[PBEsol] ordered PbS₀.₅Te₀.₅ (Pm): hole mass (harmonic mean over directions) = 0.143 m_e
[rSCAN] Ba2 O6 Sc1 Ta1 (Pmm2), -3% uniaxial strain along [100] (remark: doubtful): hole mass (harmonic mean over directions) = 1.642 m_e
[LDA] In1 O3 Sc1 (C2/m): hole mass (harmonic mean over directions) = 2.664 m_e
[rev-vdW-DF2] Pb1 S1 Se1 Zn1 (P6₃mc): hole mass (harmonic mean over directions) = 0.511 m_e